DFT results

| crystal | space group | method | density of states at the Fermi energy [per eV per atom] |
|---|---|---|---|
| CrNbP | P-62m, no. 189 | r2SCAN meta-GGA | 0.52 |
| dicobalt arsenide | Amm2, no. 38 | r2SCAN meta-GGA | 0.60 |